Calculated properties

Experimentally, GeS2 (amorphous) has a bulk modulus of 13.5 GPa. Within r2SCAN+rVV10, GeS2 (space group P42/nmc) is found to have a bulk elastic modulus of 35 GPa. MgNi6Si4 (space group P-6m2) was studied in r2SCAN, where its bulk elastic modulus equals 180 GPa. Within r2SCAN, Mn3GaN (space group Pm-3m) is found to have a bulk elastic modulus of 109 GPa. Sc3Ir (space group Pnma) was studied in r2SCAN, where its bulk elastic modulus equals 85 GPa.